First-principles data

[r2SCAN0] Ga3Co (space group P42/mnm): local spin moment on Co = 1.27 μ_B